Simulation summary

Formula  System  Theory  Remark  Result
a-Zr$_2$Al$_2$O$_7$  reaction Zr-O + H2O → Zr-OH + H-O of one molecule with one Zr-O bond, at one 1.97 Å bond picked for a low product, with the attacked Zr bonded to 6 O, and the leaving O to 3 Zr at angles of 104° and 146° to the bond, in the product  r²SCAN+rVV10  a learned potential made the glass; other bonds change too; the molecule splits at another bond first; the attacked bond doesn't fully break  distance from the attacked Zr to the leaving O 2.15 Å; distance from the attacked Zr to the molecule's O 2.22 Å; distance from the molecule's O to the transferred H 2.39 Å; distance from the leaving O to the transferred H 0.99 Å
a-ZrO$_2$  reaction Zr-O + NH3 → Zr-NH2 + H-O of one molecule with one Zr-O bond, at one 2.18 Å bond picked for a low product, with the attacked Zr bonded to 6 O, and the leaving O to 4 Zr at angles of 100°, 103° and 106° to the bond, with the molecule beside it, before it reacts  r²SCAN+rVV10  a learned potential made the glass; other bonds change too  distance from the attacked Zr to the leaving O 2.12 Å; distance from the attacked Zr to the molecule's N 2.37 Å; distance from the molecule's N to the transferred H 1.02 Å; distance from the leaving O to the transferred H 4.17 Å
amorphous ZrSiO4  reaction Zr-O + H2O → Zr-OH + H-O of one molecule with one Zr-O bond, at one 2.23 Å bond picked as typical, with the attacked Zr bonded to 7 O, and the leaving O to 4 Zr at angles of 97°, 109° and 140° to the bond, at the transition state  r²SCAN+rVV10  a learned potential made the glass; other bonds change too; the attacked bond doesn't fully break  distance from the attacked Zr to the leaving O 2.28 Å; distance from the attacked Zr to the molecule's O 2.83 Å; distance from the molecule's O to the transferred H 1.26 Å; distance from the leaving O to the transferred H 1.12 Å